Calculated properties

Formula & Space group & Case & Method & Remark & Result \\
\hline
ScBi3S6 & P21/m, #11 & neutral Bi antisite on the Sc site (Bi_Sc), 40-atom cell, μi = μi(pure element) & hybrid DFT (HSE06) & doubtful: it includes the strain energy of another functional's geometry & energy of formation 4.02 eV \\
Zr6C3O2 & C2/m & (110) surface, 4.7 Å film & BEEF-vdW & doubtful: it includes the strain energy of another functional's geometry & surface formation energy 2.38 J m-2 \\
BaCrS2 & P4/nmm & Cu substituting for Cr, 1 in 8 & r2SCAN+rVV10 & - & substitution energy E_sub 0.78 eV \\
Zr5Ti3N8 & P2/m & neutral Ti-on-Zr antisite (site 3 of 3), 32-atom cell & BEEF-vdW & - & DOS near EF (about ±0.4 eV) 0.410 states/eV per atom \\